Computed values

r2SCAN meta-GGA predicts that a Zn atom (bonded to 3 O; to 4 O without the defect; 2.19 Å from the defect) at an O vacancy holding one H (charge -1; as H on metal; the missing O was bonded to 5 Zn; nearest metals Zn at 1.8 Å, Zn at 1.9 Å, Zn at 2.1 Å, Zn at 2.2 Å and Zn at 2.3 Å) in amorphous ternary oxide containing indium and zinc in a mole ratio of 1 to 2 (remark: such values missed their lab check; a learned potential made the glass; it may ionize in a larger cell; metals trap two of the electrons, and in HSE06 such forms are almost never as stable as charge +1) has a ⁶⁷Zn quadrupole coupling C_Q (eQV_zz/h) of 40.1 MHz and a η (EFG) of 0.35.
DFT (PBEsol) predicts that randomly placed Pt atoms on Rh sites in Rh [Fm-3m] (5.8 per 100 lattice sites) has a root-mean-square displacement of atoms from their ideal lattice positions of 0.02 Å and a maximum principal strain relative to the perfect crystal at equal volume, in any cell, ±2 percentage points of 0.1 %.
r2SCAN with a full core hole predicts that an O atom (neighbours In at 2.08 Å (which has 5 O), In at 2.12 Å (6 O), In at 2.12 Å (6 O)) in amorphous In-Zn oxide (In:Zn = 1:1) (defect-free, quenched sample 5, 1 eV broadening, energy scale calibrated to ZnO's measured peak) (remark: not checked against measurements; a learned potential made the glass) has an O K-edge XAS peak cross-section (1st of 2 peaks) of 1.13 Mb and a X-ray absorption cross-section σ at the 2nd of 2 O K-edge peaks of 0.93 Mb.
r2SCAN+rVV10 gives the etch step (*O)SiF3 + ClF3(g) → *OClF2 + SiF4(g) (ClF3 breaking the last Si-O back bond; once the site has reacted with 2 HF) on (101)-oriented α-cristobalite SiO2 with 4.9 single surface silanol groups per square nanometer (lateral cell size: 1.63 nm²) a ZPE correction to E_ads (before reaction) of 0.03 eV and a ZPE contribution to the overall reaction energy (reactants and products both separated) of 0.00 eV.
r2SCAN+rVV10 gives the antipolar Pbca phase of Hf0.5Zr0.5O2 with 6.25% Sn substitution on the cation sublattice (epitaxially strained to the (001) plane of the polar phase at -2% biaxial strain, in its own lowest-energy orientation, single Hf15Zr15Sn2O64 SQS) an ECN(O) of 3.4 and an average length of bonds to O of 2.139 Å.
DFT-LDA gives bilayer MoSSe in AbA/AbA stacking with the S planes facing (bottom layer Se-Mo-S, top layer S-Mo-Se, read upward) (+4% in-plane biaxial strain, sites labeled bottom to top, uppercase for anions and lowercase for cations) (remark: not checked against measurements; rough, as the gap is nearly or fully closed) an E − E(AbA BcB) of 90.45 meV per unit cell and an interlayer spacing d (between the facing atomic planes) of 3.604 Å.
HSE06 hybrid DFT gives B-site C neighboring N-site S in BN (boron nitride) [F-43m, #216] (charge +1, spin 1/2, about C3v symmetry, nucleus: B with 4 N at 1.55 to 1.61 Å, 2.6 Å from the atom with the most spin, mean of 6 alike) (remark: in a test radical the isotropic part was over 25% off the all-electron value) a principal ¹¹B hyperfine coupling constant of smallest magnitude of 1.82 MHz, a principal ¹¹B hyperfine coupling constant with the second-largest absolute value of 2.36 MHz, a principal ¹¹B hyperfine coupling constant with the largest absolute value of 5.25 MHz and a core contribution to A_iso(¹¹B) of -0.88 MHz.
harmonic transition-state theory on RPBE//rev-vdW-DF2 predicts that bond scission in CCHCHC(C)C* to give CCHCHCC* and a carbon adatom on Ir(211) with a pre-existing oxygen adlayer of 3.7 atoms per nm² (periodic surface cell of 1.09 square nanometres) (remark: the layer rearranges into a higher form than its reference, and a lower one may exist) has a log₁₀ of the forward rate constant kf (s⁻¹) at 200 °C of -1.0, a log₁₀ of the forward rate constant kf (s⁻¹) at 300 °C of 1.5, a log₁₀ of the forward rate constant kf (s⁻¹) at 400 °C of 3.3 and a log10(k_rev/s⁻¹) at 300 °C, per site at unit coverages of -2.0.
r2SCAN meta-GGA gives a Zn atom (bonded to 4 O; 3.71 Å from the defect) at an O vacancy holding one H (charge -1; as H on metal; the missing O was bonded to 1 In, 1 Ga and 2 Zn; nearest metals Zn at 1.6 Å, Zn at 1.8 Å, Ga at 2.2 Å, In at 2.3 Å and Zn at 2.6 Å) in amorphous In-Ga-Zn-O (In:Ga:Zn = 1:3:6) (remark: such values missed their lab check; a learned potential made the glass; it may ionize in a larger cell; metals trap two of the electrons, and in HSE06 such forms are almost never as stable as charge +1) a ⁶⁷Zn quadrupole coupling C_Q (eQV_zz/h) of 21.6 MHz and a η (EFG) of 0.88.
harmonic transition-state theory on optB88-vdW//rev-vdW-DF2 predicts that the elementary step CH2ICH* + * → CH2CH* + I* on W(110) (remark: the same calculation in rev-vdW-DF2 missed its lab check on barriers; the saddle is mainly another motion than the bond's breaking) has a log₁₀ of the forward rate constant kf (s⁻¹) at 200 °C of 12.0, a log₁₀ of the forward rate constant kf (s⁻¹) at 300 °C of 12.1, a log₁₀ of the forward rate constant kf (s⁻¹) at 400 °C of 12.1 and a log10(k_rev/s⁻¹) at 300 °C, per site at unit coverages of -8.8.
HSE06 hybrid DFT predicts that Hf-site Si neighboring Hf-site Si in monoclinic hafnium dioxide (ground-state configuration in each charge state) (remark: it may have changed its form; not checked against measurements) has a thermodynamic transition level ε(0/-2) relative to the valence band maximum under -2% biaxial strain in the (001) plane of 5.080 eV.
r2SCAN on r2SCAN+rVV10 geometries gives one N2 molecule in a-GeS2 (in the limiting constriction of one cell, whose centre lies 2.39 Å from the nearest atom of the undistorted network, shortest contact 2.88 Å for N···S) (remark: not checked against measurements; a learned potential made the glass; the top is approximate, as no saddle converged) an Ea for permeation (highest transition state on the easiest route through the glass vs. the free gas) of 0.90 eV and a diffusion barrier (highest point on the lowest-barrier path through the glass, relative to the lowest-energy site) of 0.85 eV.
r2SCAN-D4/SMD//B3LYP-D4 gives the aqueous cleavage of the Si-H bond of SiF3-H by acid hydrolysis with H3O⁺ (3 further explicit waters, etchant at 1 mol/L, an alternative to the lowest path found, associative path) (remark: this method missed its lab check; probably too high, as the hydronium must stay beside the bond) an activation free energy at 25 °C (largest rise from the reactants or any earlier minimum) of 85.2 kJ mol⁻¹.
HSE06 hybrid DFT gives Zn-site Li neighboring In-site W in InGaZnO4 (IGZO) [P2/m, #10] (Ga and Zn ordered in rows, charge +1, spin 1/2, on the In site with 6 O at a mean 2.19 Å, about C1 symmetry, nucleus: Zn with 4 O at 1.94 to 2.06 Å, 3.51 Å from the atom with the most spin) (remark: sensitive to the k-mesh; the isotropic part lacks core polarization) a ⁶⁷Zn HFC tensor eigenvalue of least magnitude of 4.04 MHz, an intermediate-magnitude principal value of the ⁶⁷Zn hyperfine tensor of 4.12 MHz and a largest-magnitude principal value of the ⁶⁷Zn hyperfine tensor of 4.93 MHz.
r2SCAN meta-GGA gives N on O's site next to N on O's site in rutile SnO2 [P42/mnm] (charge +2, C1 symmetry, local vibrational mode: the only one, mainly a stretch of N-N) (remark: its lab check passed, but had no case like this) a ¹⁴N → ¹⁵N isotope shift of the harmonic frequency with both defect N atoms substituted of -44.7 1/cm.
r2SCAN-D4//ωB97X-D3(BJ) predicts that the gas-phase dissociative ionization e⁻ + YCp2Br → YCpBr + Cp⁺ + 2 e⁻ (remark: not checked against measurements) has a thermodynamic energy threshold E_thr at 0 K of 12.60 eV.
r2SCAN meta-GGA gives an O vacancy near the interface of GeO2 on Ge(001) (1.9 Å into the amorphous GeO2 from interface 1, total charge 0, reaction: Ge-Ge + H2O → Ge-OH + H-Ge) (remark: one path at one site in one model; may include a change elsewhere in the stack; the products have a lower arrangement; not checked against measurements) a FS energy referenced to the separated reactants, neutral site and gas-phase H2O of 0.31 eV.
r2SCAN+rVV10//rev-vdW-DF2 predicts that the reaction MoBr4* → MoBr3* + Br* on Si-terminated Mo3Si(110) precovered with 7.4 CH3 per nm² (1.35 nm² cell) (remark: the same calculation in rev-vdW-DF2 missed its lab check on clean surfaces' barriers; the layer has a lower arrangement that the search missed; the barrier may be far too high, as the top wasn't joined to the reactant; any barrier to entering the layer is left out; no saddle, as the path falls straight to the products) has a peak energy of the proposed reaction pathway with respect to the gaseous reactant of 0.19 eV.
r2SCAN+rVV10 predicts that the reaction La-O + HBr → La-Br + H-O of one molecule with one La-O bond in amorphous LaAlO3 (at one 2.45 Å bond picked for a low transition state, with the attacked La bonded to 7 O, and the leaving O to 1 Al and 2 La at angles of 96° and 122° to the bond) (remark: this method missed its lab check on reaction energies; a learned potential made the glass; other bonds change too; the search is unsure in glasses with a metal; the molecule falls apart with no barrier; the attacked bond doesn't fully break; includes a lasting rearrangement of the glass) has a product-state energy with the free molecule plus empty glass as the zero of energy (negative = more stable) of -0.99 eV.
r2SCAN on HSE06 geometries predicts that substitutional Au neighboring Na in an interstitial position in diamond cubic silicon [Fd-3m, #227] (charge -1, spin 1/2, about C1 symmetry, nucleus: Si with 3 Si at 2.34 to 2.42 Å, 1 Au at 2.50 Å and 1 Na at 2.77 Å, with the most spin) (remark: the isotropic part lacks core polarization) has an isotropic hyperfine constant a(²⁹Si) of -201 MHz and a ²⁹Si anisotropic hyperfine parameter b (with A∥ = a + 2b) of -30.6 MHz.
binary-encounter-Bethe (BEB) theory on G0W0 levels//ωB97X-D3(BJ) predicts that gaseous SnCl(NH2)3 (name: triamidochlorotin) (remark: not checked against measurements) has a total electron ionization cross section at 12 eV of 0.629 Å², a total electron ionization cross section at 15 eV of 2.52 Å², a total electron ionization cross section at 20 eV of 6.00 Å², a total electron ionization cross section at 30 eV of 10.8 Å², a total electron ionization cross section at 50 eV of 14.7 Å² and a total electron ionization cross section at 70 eV of 15.5 Å².
LAK on r2SCAN geometries gives an O atom (bonded to 4 In at 2.19 to 2.34 Å) in amorphous ternary oxide containing indium and gallium in a mole ratio of 3 to 1 (defect-free, melt-quenched sample 5) (remark: such values missed their lab check; a learned potential made the glass) a ¹⁷O QCC (C_Q) of 3.38 MHz.
DD-PBE0 on HSE06 geometries gives F on O's site next to F on O's site in theta-Al2O3 [C2/m] (charge +1, spin 1/2, on the O site with 3 Al at a mean 1.83 Å and the O site with 3 Al at a mean 1.79 Å, about C1 symmetry, nucleus: O with 4 Al at 1.76 to 1.98 Å, 1.76 Å from the atom with the most spin) (remark: this charge is never the stable one) an isotropic hyperfine parameter a for ¹⁷O of -58.2 MHz, an A_dip(¹⁷O) (A∥ = A_iso + 2A_dip) of -6.63 MHz, a quadrupolar coupling constant χ of oxygen-17 of -0.67 MHz and a site spin magnetisation (Voronoi-cell integration) of 0.047 electrons.
r2SCAN meta-GGA gives S on N's site next to a vacancy of Ga in wurtzite GaN [P63mc] (net spin 1 μB at charge -1 and 0 μB at charge -2) a total mass-weighted distortion ΔQ (-1/-2) of 1.49 amu^½ Å and a maximum atomic displacement between charge states -1 and -2 of 0.09 Å.
r2SCAN molecular dynamics gives the Te knock-on in Sb2Te3 (antimony tritelluride) (tetradymite, 140-atom cell, T = 0 K, lattice relaxed with r2SCAN+rVV10, knock-on atom with 3 Sb neighbours, launched along [0.93 -1 0.07 -0.01], 36° from pointing straight at a bonded neighbour, 1.8 Å miss distance from the Sb atom 2.4 Å ahead, one MD trajectory, recoil energy 8.29 eV) a kinetic energy of the primary knock-on atom at 8.04 fs of 8.13 eV, a kinetic energy of the primary knock-on atom at 11.25 fs of 7.96 eV, a kinetic energy of the primary knock-on atom at 17.79 fs of 7.38 eV, a kinetic energy of the primary knock-on atom at 24.63 fs of 6.43 eV, a kinetic energy of the primary knock-on atom at 36.03 fs of 4.60 eV and a kinetic energy of the primary knock-on atom at 54.51 fs of 3.24 eV.
ωB97M-V/SMD//B3LYP-D4 with 12 explicit outer waters gives the aqueous equilibrium [V(H2O)6]³⁺ + C5H7O2⁻ ⇌ [V(C5H7O2)(H2O)4]²⁺ + 2 H2O (ligand, in any protonation state: acetylacetonate) (remark: this method missed its lab check; the method's mean absolute error on like measurements is 2.5 log units) a log10 of the stability constant at 25 °C of 12.6 and a standard Gibbs energy of reaction (ΔrG°) at 25 °C of -72.0 kJ mol⁻¹.
r2SCAN meta-GGA predicts that a Ga atom (bonded to 4 O; 3.61 Å from the defect) at interstitial H (charge +1; as a hydroxyl; nearest metals Ga at 2.4 Å, Ga at 2.5 Å, Zn at 2.9 Å, In at 3.1 Å and Ga at 3.2 Å) in amorphous In-Ga-Zn-O (In:Ga:Zn = 1:2:1) (remark: not checked against measurements; a learned potential made the glass; without the cell's charged background, about 0.2 eV higher per unit of positive charge; with the core hole its sign may differ) has an initial-state chemical shift of the Ga 1s binding energy from its mean in the defect-free film of -0.29 eV and an initial-state Ga 1s core-level binding energy shift relative to the same atom in the defect-free structure of 0.10 eV.
r2SCAN+rVV10 gives one triplet O2 molecule in borosilicate glass (BSG) with 4 B atoms per 15 Si atoms (Si30B8O72 cell) (at one cell's bottleneck, in a ring of 7 Si, 3 B and 10 O atoms, centred 2.49 Å from the nearest atom of the undisturbed glass, closest contact O to O 2.65 Å) (remark: not checked against measurements; the glass is a bond-switching model; the search can miss sites where the gas takes an electron or reacts) an Ea for permeation (highest transition state on the easiest route through the glass vs. the free gas) of 0.12 eV, a diffusion barrier (highest point on the lowest-barrier path through the glass, relative to the lowest-energy site) of 0.42 eV and a zero-point energy correction to the permeation barrier of 0.04 eV.
r2SCAN meta-GGA gives O vacancy decorated with 2 H atoms near the amorphous ZrO2/amorphous SiO2 interface (0.3 angstroms inside the ZrO2 (amorphous) from interface 1) (remark: one site in one model; a lower structure may be missing; not checked against measurements) an EB (positive = exothermic binding) from 2 atomic H, same charge +2 on both sides of the reaction of 4.99 eV and a −ΔE for the capture of 2 free H atoms, EF at midgap of a-ZrO2 of 4.99 eV.
LAK on r2SCAN geometries gives an O atom (bonded to 3 Ga; 2.82 Å from the defect) at an O vacancy with one H 3.6 Å away (charge -1; as H on metal; the missing O was bonded to 2 Ga and 1 Zn; the metals nearest to the vacant site are Ga at 1.5 Å, Ga at 1.6 Å, Zn at 2.1 Å, Ga at 3.2 Å and Ga at 3.2 Å) in amorphous ternary oxide containing gallium and zinc in a mole ratio of 2 to 1 (remark: such values missed their lab check; a learned potential made the glass; metals trap two of the electrons; includes a lasting rearrangement of the glass) a ¹⁷O QCC (C_Q) of 5.88 MHz.
PBEsol ΔSCF on r2SCAN geometries gives Mg on C's site next to Sn on C's site in C [Fd-3m] (charge -2, atom: Sn with 6 C at 1.98 to 2.35 Å and 1 Mg at 2.29 Å, part of the defect) (remark: such values missed their lab check, which had only other elements; one k-point can split like atoms by about 0.3 eV) a Sn 3d XPS chemical shift vs. Sn on the C site (q = 0) of -2.21 eV.
r2SCAN meta-GGA gives Ti-site Al neighboring Ti-site Y in anatase titania (ground-state configuration in each charge state) (remark: not checked against measurements) a V_rel (q = -2, EF = VBM) of 12.0 Å^3, a defect relaxation volume in charge state -2 at EF = E_CBM of 13.1 Å^3, a sensitivity of the defect formation energy to biaxial tensile strain in the (001) plane, charge state -2, electron chemical potential at the VBM of -196 meV/%, a rate of change of the formation energy with uniaxial-stress tensile strain along [100], q = -2, Fermi energy at the valence band edge, lowest value over orientations of -84 meV/% and a max. dE_f/dε over orientations (uniaxial stress ∥ [100], tensile ε > 0, q = -2, EF = E_VBM) of -75 meV/%.